Calculated properties

| crystal | symmetry | theory | result |
|---|---|---|---|
| CsRbAg2H4 | I-4 | DFT (r2SCAN) | density 4.90 g/cm³; energy above competing phases 13 meV/atom; cohesive energy 2.18 eV/atom |
| RaMn2Bi2 | Pnma | DFT (r2SCAN) | density 7.82 g/cm³; energy above competing phases 57 meV/atom; cohesive energy 2.95 eV/atom |
| Cs$_2$LaO$_6$Re | Fm-3m | DFT (PBE) | density 6.78 g/cm³; energy above competing phases 103 meV/atom; cohesive energy 5.38 eV/atom |
| Fe$_3$Li$_2$O$_5$ | P1 | PBE+U | density 4.49 g/cm³ |